| Crystal | Space group | System | Theory | Remark | Result | measured |
|---|---|---|---|---|---|---|
| Bi2MgK2Rb2 | R-3m | on the lattice of Rb2K2CdBi2 | r2SCAN | - | direction-averaged hole mass m_h (harmonic mean) 1.413 m0 | - |
| CdPbSe2 | Pmmn | - | vdW-DF3-opt2 | doubtful: the gap is so narrow that the bands may be inverted | direction-averaged hole mass m_h (harmonic mean) 0.220 m0 | - |
| C10H8I2N2Pt | C2/c | at 6 GPa | TM | doubtful | direction-averaged hole mass m_h (harmonic mean) 1.973 m0 | - |
| ZnSnSe2 | P63mc | - | vdW-DF-cx | - | direction-averaged hole mass m_h (harmonic mean) 0.381 m0 | - |
| C28H22O2S4 | P21/c | at 0.5 GPa | LDA | - | direction-averaged hole mass m_h (harmonic mean) 1.389 m0 | - |
| Mg2CuAlTe4 | I-42m | - | PBEsol | - | direction-averaged hole mass m_h (harmonic mean) 0.433 m0; modulus of rigidity (Hill average) 16.13 GPa; Hill Young's modulus E_H 43.27 GPa; single-crystal elastic constant C11 58.05 GPa; single-crystal elastic constant C12 38.49 GPa | - |
| C2H8N4O3 | P21/c | at 0.5 GPa | optB86b-vdW | doubtful | direction-averaged hole mass m_h (harmonic mean) 3.983 m0 | - |
| hexagonal CdS | - | +2% biaxial strain in the (10-10) plane | rSCAN | - | direction-averaged hole mass m_h (harmonic mean) 0.386 m0 | unstrained CdS (P63mc): hole mass = 0.8 m_e (density-of-states) |